monoclinic P21/c Hf0.5Zr0.5O2 (001) sandwiched between N-terminated TiN(111) electrodes under short-circuit conditions (8 cation planes thick, ordered alloy, clamped to the polar phase's lattice, twofold axis a along the polar phase's long axis, rock-salt TiN strained to fit the film, abrupt single-domain model, at the wider of its two interfaces) was studied in r2SCAN+rVV10 (remark: not checked against measurements; an electrode reconstructed; the film reconstructed here), where its areal density of contacts from the film's Hf to the electrode's Ti equals 5.0 per nm², its shortest length of contacts from the film's Hf to the electrode's Ti equals 3.01 Å, its mean length of contacts from the film's Hf to the electrode's Ti equals 3.28 Å, its areal density of contacts from the film's Zr to the electrode's Ti equals 2.5 per nm², its shortest length of contacts from the film's Zr to the electrode's Ti equals 3.54 Å and its mean length of contacts from the film's Zr to the electrode's Ti equals 3.58 Å.